Calculated properties

## InGaZnO4 in the amorphous state, In atom (bonded to 5 O; 3.59 Å from the defect) at interstitial H (charge -1; as a hydroxyl; nearest metals Zn at 2.3 Å, Zn at 2.5 Å, Ga at 2.6 Å, Zn at 2.6 Å and Ga at 2.7 Å)
LAK on r²SCAN geometries results
remark: such values missed their lab check, which had only other elements; a learned potential made the glass; metals trap two of the electrons, and in HSE06 such forms are almost never as stable as charge +1; the sign means little, as η is near 1
¹¹⁵In C_Q: -209 MHz